Simulation summary

When (NH4)2S5 (space group P21/c) is calculated with r2SCAN+rVV10, the mean Bader basin volume (N) is 15.8 Å³, the mean Bader basin volume (H) is 3.0 Å³ and the mean Bader basin volume (S) is 27.2 Å³.
We ran DFT (r2SCAN) on BaSrAmHfO6 (space group P-1) and found that its energy above hull is 46 meV/atom, its cohesive energy is 6.28 eV/atom, its density is 8.13 g/cm³ and its formation energy with spin-orbit coupling is -3.365 eV/atom.
When Pr$_{6}$Mg$_{23}$C (space group Fm-3m) is calculated with DFT (r2SCAN), the nearest neighbours (Pr–C) is 2.66 Å and the nearest neighbours (Mg–Mg) is 2.95 Å.
We ran r2SCAN+rVV10 shifted to the HSE06 gap on BaAs$_{2}$S$_{4}$ (space group Cc) and found that its refractive index at 589 nm (nearly perpendicular to the ab plane) is 2.49, its refractive index at 589 nm (at 7° from a) is 2.79 and its refractive index at 589 nm (along b) is 2.81.